Computed values

crystal	space group	system	method	result
Fe2TiSi	Fm-3m	B on Si's site, in the growth that favours it most	r2SCAN with HSE06 band edges	formation energy with the Fermi level at midgap 2.11 eV
La4PtAu3	Pmm2	(011) surface, ending in Au over Au and La and, on the other side, ending in La over La and Pt	r2SCAN	mean surface excess energy per unit area 1.12 J m⁻²; average of the principal surface stresses (mean of both faces, tension positive) 0.4 N/m
Ba2LaAlSe5(100) slab	Cmc21	terminated by Ba2LaAlSe5 over Ba2LaAlSe5	r2SCAN+rVV10	surface relaxation Δz of the outer Ba atoms (relative to the slab center, outward positive) -0.22 Å; surface relaxation Δz of the outer La atoms (relative to the slab center, outward positive) -0.09 Å; surface relaxation Δz of the outer Al atoms (relative to the slab center, outward positive) -0.56 Å
KLiSe	P4/nmm	neutral K-site vacancy, K-rich	r2SCAN	formation energy E_f 3.01 eV